DFT results

Q: What does PBEsol on rescaled r²SCAN geometries give for a freestanding 0.43-nm-thick (111)-oriented thin film of OsAl in #221 (5 atomic layers, both faces Al-terminated, 300 K, current along [1-21]) (remark: not checked against measurements; functionals differ widely on its moments)?
A: The ballistic electrical conductance per unit transverse length is 5.72 G₀/nm, the Sharvin conductance per unit area is 1.03 ×10¹⁵ S/m², the ballistic conductance per unit area relative to bulk is 0.743 and the conductivity relative to bulk at the same constant relaxation time is 0.472.

Q: What does PBEsol + non-self-consistent spin-orbit coupling on rescaled r²SCAN geometries give for a free-standing 1.67 nm thick (100) film of PtAl2 in Fm-3m (11 atomic layers, both faces Al-terminated, 300 K, current along [011]) (remark: not checked against measurements)?
A: The G_ball/W (ΔE_F = -0.2 eV) is 14.3 G₀/nm, the G_ball/W (ΔE_F = -0.1 eV) is 14.6 G₀/nm, the G_ball/W (ΔE_F = +0.1 eV) is 14.2 G₀/nm and the G_ball/W (ΔE_F = +0.2 eV) is 14.0 G₀/nm.

Q: What does r²SCAN give for a freestanding 0.61-nm-thick (11-20)-oriented thin film of Cu2Al3 in #164 (3 atomic layers, 300 K, current along [1-100]) (remark: not checked against measurements)?
A: The G_ball/W (ΔE_F = -0.2 eV) is 6.34 G₀/nm, the G_ball/W (ΔE_F = -0.1 eV) is 6.44 G₀/nm, the G_ball/W (ΔE_F = +0.1 eV) is 5.58 G₀/nm and the G_ball/W (ΔE_F = +0.2 eV) is 5.57 G₀/nm.

Task: estimate the PBEsol on rescaled r²SCAN geometries result for a free-standing 3.01 nm thick (0001) film of Ti in P63/mmc (13 atomic layers, 300 K, current along [11-20]) (remark: not checked against measurements; functionals differ widely on its moments).
Answer: G_ball/W (ΔE_F = -0.2 eV) 25.9 G₀/nm, G_ball/W (ΔE_F = -0.1 eV) 27.6 G₀/nm, G_ball/W (ΔE_F = +0.1 eV) 32.9 G₀/nm and G_ball/W (ΔE_F = +0.2 eV) 40.7 G₀/nm

Task: estimate the r²SCAN result for a free-standing 1.87 nm thick (110) film of OsSi in Pm-3m (9 atomic layers, 300 K, current along [1-10]) (remark: not checked against measurements).
Answer: G_ball/W (ΔE_F = -0.2 eV) 14.8 G₀/nm, G_ball/W (ΔE_F = -0.1 eV) 12.9 G₀/nm, G_ball/W (ΔE_F = +0.1 eV) 9.68 G₀/nm and G_ball/W (ΔE_F = +0.2 eV) 9.40 G₀/nm

Q: What does RPBE on rescaled r²SCAN geometries give for a free-standing 1.86 nm thick (110) film of RuSi in Pm-3m (9 atomic layers, 300 K, current along [1-10]) (remark: not checked against measurements)?
A: The G_ball/W (ΔE_F = -0.2 eV) is 12.5 G₀/nm, the G_ball/W (ΔE_F = -0.1 eV) is 12.1 G₀/nm, the G_ball/W (ΔE_F = +0.1 eV) is 10.6 G₀/nm and the G_ball/W (ΔE_F = +0.2 eV) is 8.96 G₀/nm.

Q: What does PBEsol on rescaled r²SCAN geometries give for a freestanding 0.47-nm-thick (110)-oriented thin film of tantalum monocarbide (TaC) in #225 (3 atomic layers, 300 K, current along [001]) (remark: not checked against measurements)?
A: The ballistic electrical conductance per unit transverse length is 3.88 G₀/nm, the Sharvin conductance per unit area is 0.639 ×10¹⁵ S/m², the ballistic conductance per unit area relative to bulk is 0.672, the conductivity relative to bulk at the same constant relaxation time is 0.266 and the percentage of ballistic conductance carried by majority-spin electrons is 48 %.

Task: estimate the PBEsol + non-self-consistent spin-orbit coupling on rescaled r²SCAN geometries result for a freestanding 0.69-nm-thick (100)-oriented thin film of niobium arsenide (NbAs) in #109 (4 atomic layers, with 2.4 N atoms/nm² adsorbed in an ordered layer on the top face, 300 K, current along [001]) (remark: not checked against measurements; functionals differ widely on its moments; run without spin, though it may be magnetic).
Answer: ballistic electrical conductance per unit transverse length 0.903 G₀/nm, Sharvin conductance per unit area 0.102 ×10¹⁵ S/m², ballistic conductance per unit area relative to bulk 5.07, conductivity relative to bulk at the same constant relaxation time 1.45 and ballistic conductance normalized to the clean-film value in the same crystallographic direction 0.445